Computed values

LaMnIrSi2 in I-4m2
functional: r2SCAN + spin-orbit coupling
Mn orbital magnetic moment (spin quantization axis along b): 0.052 μ_B
Ir orbital magnetic moment (spin quantization axis along b): 0.008 μ_B
Mn orbital moment for magnetization along [1 0 −0.01]: 0.059 μ_B
Ir orbital moment for magnetization along [1 0 −0.01]: 0.007 μ_B

Fe9ZnSi2 in I4/mmm
functional: r2SCAN + spin-orbit coupling
Zn orbital magnetic moment (spin quantization axis along c): -0.002 μ_B
Si orbital magnetic moment (spin quantization axis along c): -0.002 μ_B
Zn orbital moment for magnetization along the a axis: -0.002 μ_B
Si orbital moment for magnetization along the a axis: -0.003 μ_B

NiPt3Cu4 in Immm
functional: r2SCAN + spin-orbit coupling
Ni orbital magnetic moment (spin quantization axis along b): -0.004 μ_B
Ni orbital moment for magnetization along [1 0 −0.39]: 0.026 μ_B

Fe5As in C2/m
functional: r2SCAN + spin-orbit coupling
As orbital moment for magnetization along [−0.21 0 1]: 0.003 μ_B
As orbital magnetic moment (spin quantization axis along b): 0.002 μ_B

Ca2Fe2Ni15 in R-3m
functional: r2SCAN + spin-orbit coupling
Ca orbital magnetic moment (spin quantization axis along c): -0.002 μ_B
Fe orbital magnetic moment (spin quantization axis along c): 0.049 μ_B
Ca orbital moment for magnetization along the a axis: -0.001 μ_B
Fe orbital moment for magnetization along the a axis: 0.057 μ_B

Co2GaAl in P4/mmm
functional: r2SCAN + spin-orbit coupling
Co orbital magnetic moment (spin quantization axis along c): 0.027 μ_B
Co orbital moment for magnetization along the a axis: 0.035 μ_B

AgCr2S4 in C2/m
functional: r2SCAN + spin-orbit coupling
Cr orbital magnetic moment (spin quantization axis along b): -0.019 μ_B

MnCoSi in P-62m
functional: r2SCAN + spin-orbit coupling
Mn orbital magnetic moment (spin quantization axis along c): 0.020 μ_B
Co orbital magnetic moment (spin quantization axis along c): 0.038 μ_B
Mn orbital moment for magnetization along the a axis: 0.019 μ_B

Sc2MnZn6 in P-3m1
functional: r2SCAN + spin-orbit coupling
Sc orbital magnetic moment (spin quantization axis along c): -0.001 μ_B
Mn orbital magnetic moment (spin quantization axis along c): 0.009 μ_B
Sc orbital moment for magnetization along the a axis: -0.002 μ_B
Mn orbital moment for magnetization along the a axis: 0.004 μ_B

Mn3NiPd4 in Fmmm
functional: r2SCAN + spin-orbit coupling
Ni orbital moment for magnetization along the a axis: 0.097 μ_B
Ni orbital magnetic moment (spin quantization axis along c): 0.045 μ_B

chromium(III) oxychloride (CrOCl) in Pmmn
functional: r2SCAN + spin-orbit coupling
Cr orbital moment for magnetization along the a axis: -0.021 μ_B

Rh4Pt8In in C2/m
functional: r2SCAN + spin-orbit coupling
In orbital moment for magnetization along [1 0 −0.52]: -0.003 μ_B
In orbital magnetic moment (spin quantization axis along b): -0.003 μ_B

MgNiRh4Ga2 in P4/mmm
functional: r2SCAN + spin-orbit coupling
Rh orbital magnetic moment (spin quantization axis along c): 0.017 μ_B
Rh orbital moment for magnetization along the a axis: 0.014 μ_B

CsCrV2O7 in P2/c
functional: r2SCAN + spin-orbit coupling
Cr orbital magnetic moment (spin quantization axis along c): -0.025 μ_B
V orbital magnetic moment (spin quantization axis along c): -0.001 μ_B
Cr orbital moment for magnetization along [1 0 0.24]: -0.025 μ_B
V orbital moment for magnetization along [1 0 0.24]: -0.002 μ_B

MnNiCu2 in I4/mmm
functional: r2SCAN + spin-orbit coupling
Mn orbital magnetic moment (spin quantization axis along c): 0.017 μ_B
Ni orbital magnetic moment (spin quantization axis along c): 0.035 μ_B
Mn orbital moment for magnetization along the a axis: 0.013 μ_B

Hf2ZrFe9 in R-3m
functional: r2SCAN + spin-orbit coupling
Hf orbital magnetic moment (spin quantization axis along c): -0.052 μ_B
Zr orbital magnetic moment (spin quantization axis along c): -0.018 μ_B
Hf orbital moment for magnetization along the a axis: -0.046 μ_B
Zr orbital moment for magnetization along the a axis: -0.022 μ_B

NbMnB2 in Pnma
functional: r2SCAN + spin-orbit coupling
Mn orbital moment for magnetization along the a axis: 0.012 μ_B
Nb orbital magnetic moment (spin quantization axis along c): -0.012 μ_B
Mn orbital magnetic moment (spin quantization axis along c): 0.017 μ_B

InCrTaO6 in P4_2nm
functional: r2SCAN + spin-orbit coupling
Cr orbital magnetic moment (spin quantization axis along c): -0.028 μ_B

FeNi14Zn in Amm2
functional: r2SCAN + spin-orbit coupling
Fe orbital magnetic moment (spin quantization axis along b): 0.058 μ_B
Fe orbital magnetic moment (spin quantization axis along c): 0.056 μ_B

Cu3MnSe2S2 in Cmm2
functional: r2SCAN + spin-orbit coupling
Mn orbital moment for magnetization along [1 0.19 0]: -0.014 μ_B
Se orbital moment for magnetization along [1 0.19 0]: 0.006 μ_B
S orbital moment for magnetization along [1 0.19 0]: -0.009 μ_B
Mn orbital moment for magnetization along [−0.20 1 0]: 0.027 μ_B
Se orbital moment for magnetization along [−0.20 1 0]: 0.009 μ_B
S orbital moment for magnetization along [−0.20 1 0]: -0.004 μ_B

TiTaFeRu in P4mm
functional: r2SCAN + spin-orbit coupling
Ti orbital moment for magnetization along the a axis: -0.019 μ_B
Ta orbital moment for magnetization along the a axis: -0.002 μ_B

Li4MnTaO6 in C2
functional: r2SCAN + spin-orbit coupling
orbital moment μ_L of Mn with magnetisation parallel to [101]: -0.017 μ_B
Mn orbital magnetic moment (spin quantization axis along b): -0.017 μ_B

HfCrB4 in Cmmm
functional: r2SCAN + spin-orbit coupling
Cr orbital moment for magnetization along the a axis: 0.003 μ_B
Cr orbital magnetic moment (spin quantization axis along c): 0.010 μ_B

CrNi2Ir2 in Immm
functional: r2SCAN + spin-orbit coupling
Ni orbital magnetic moment (spin quantization axis along c): 0.022 μ_B
Cr orbital moment for magnetization along [0.90 1 0]: 0.057 μ_B
Ni orbital moment for magnetization along [0.90 1 0]: 0.033 μ_B
Ir orbital moment for magnetization along [0.90 1 0]: 0.029 μ_B